Computed values

1. Ge₃Se₂I₂ in R3̄m: r2SCAN+rVV10 density 5.48 g/cm^3, energy relative to the most stable decomposition products 59 meV atom⁻¹, crystal binding energy relative to isolated atoms 3.14 eV atom⁻¹
2. CuScS₂ in P3m1: r²SCAN density 3.96 g/cm^3, energy relative to the most stable decomposition products -30 meV atom⁻¹, crystal binding energy relative to isolated atoms 4.95 eV atom⁻¹
3. Fe₂Al₂As₂O₉ in Pbam: r2SCAN+U density 4.11 g/cm^3, energy relative to the most stable decomposition products 45 meV atom⁻¹
4. Zn4TeSe3 in P-43m: r2SCAN+rVV10 density 5.46 g/cm^3, energy relative to the most stable decomposition products 20 meV atom⁻¹, crystal binding energy relative to isolated atoms 2.90 eV atom⁻¹
5. LiBa₃CeMgCd₄As₇ in R3m: r²SCAN density 5.59 g/cm^3, crystal binding energy relative to isolated atoms 3.19 eV atom⁻¹
6. PtSe in Pm3̄m: r²SCAN density 11.43 g/cm^3, energy relative to the most stable decomposition products 152 meV atom⁻¹, crystal binding energy relative to isolated atoms 4.35 eV atom⁻¹, density of states at the Fermi level 0.55 per eV per atom
7. ScNbN₂ in R3̄m: r²SCAN density 6.32 g/cm^3, crystal binding energy relative to isolated atoms 6.74 eV atom⁻¹, density of states at the Fermi level 0.361 per eV per atom
8. Mg₃Ti₃O₂N₄ in P3̄m1: r²SCAN density 4.43 g/cm^3, energy relative to the most stable decomposition products 9 meV atom⁻¹, crystal binding energy relative to isolated atoms 5.83 eV atom⁻¹, density of states at the Fermi level 0.21 per eV per atom
9. Be₂MnTe₃ in Imm2: r2SCAN+rVV10 density 5.05 g/cm^3, energy relative to the most stable decomposition products 38 meV atom⁻¹, crystal binding energy relative to isolated atoms 3.58 eV atom⁻¹
10. Nb₆IrAl in Pm3̄: r²SCAN density 9.39 g/cm^3, energy relative to the most stable decomposition products -8 meV atom⁻¹, crystal binding energy relative to isolated atoms 6.52 eV atom⁻¹, density of states at the Fermi level 0.78 per eV per atom
11. MgW₂O₆ in P2₁/c: PBEsol density 8.20 g/cm^3, energy relative to the most stable decomposition products 42 meV atom⁻¹
12. Cu₂InSbS₄ in Cmc2₁: r2SCAN+rVV10 density 4.78 g/cm^3, energy relative to the most stable decomposition products 35 meV atom⁻¹, crystal binding energy relative to isolated atoms 3.70 eV atom⁻¹
13. Sc₃HfTiN₅ in R3m: PBEsol density 6.65 g/cm^3, energy relative to the most stable decomposition products 27 meV atom⁻¹, density of states at the Fermi level 0.24 per eV per atom
14. NbMoCN in Pmm2: PBEsol density 8.56 g/cm^3, energy relative to the most stable decomposition products 38 meV atom⁻¹, density of states at the Fermi level 0.15 per eV per atom
15. Ta₃WN₄ in P6̄m2: r²SCAN density 15.32 g/cm^3, energy relative to the most stable decomposition products 94 meV atom⁻¹, crystal binding energy relative to isolated atoms 7.40 eV atom⁻¹, density of states at the Fermi level 0.37 per eV per atom
16. Gd₂CuTiO₆ in P2₁/m: r2SCAN+U density 7.47 g/cm^3, energy relative to the most stable decomposition products 30 meV atom⁻¹
17. InS in Immm: r²SCAN density 4.59 g/cm^3, energy relative to the most stable decomposition products 11 meV atom⁻¹, crystal binding energy relative to isolated atoms 3.37 eV atom⁻¹ [experiment: InS (Pnnm): density 5.18 g/cm³]
18. Sr₃V₃Mo₄S₁₄F₃ in P6̄: r²SCAN density 4.12 g/cm^3, energy relative to the most stable decomposition products 87 meV atom⁻¹, crystal binding energy relative to isolated atoms 4.84 eV atom⁻¹
19. Re7Mn2Cu in P-6m2: r²SCAN density 16.99 g/cm^3, energy relative to the most stable decomposition products 74 meV atom⁻¹, crystal binding energy relative to isolated atoms 6.28 eV atom⁻¹, density of states at the Fermi level 0.73 per eV per atom
20. DyBi₂O₄I in P4/mmm: r²SCAN density 8.65 g/cm^3, energy relative to the most stable decomposition products -57 meV atom⁻¹
21. GaGeAs in P3m1: r2SCAN+rVV10 density 5.32 g/cm^3, energy relative to the most stable decomposition products 29 meV atom⁻¹, crystal binding energy relative to isolated atoms 3.65 eV atom⁻¹
22. Zn(IO₃)₂ in P2₁: r2SCAN+rVV10 density 5.38 g/cm^3, energy relative to the most stable decomposition products -85 meV atom⁻¹, crystal binding energy relative to isolated atoms 3.09 eV atom⁻¹ [experiment: Zn(IO3)2 (phase not stated): density 4.98 g/cm³ (288 to 298 K)]
23. ScSbO₄ in P2₁2₁2: r²SCAN density 5.51 g/cm^3, energy relative to the most stable decomposition products 20 meV atom⁻¹, crystal binding energy relative to isolated atoms 5.53 eV atom⁻¹
24. Ca₃SnTe₄ in Pm3̄m: r2SCAN+rVV10 density 4.87 g/cm^3, energy relative to the most stable decomposition products 6 meV atom⁻¹, crystal binding energy relative to isolated atoms 4.03 eV atom⁻¹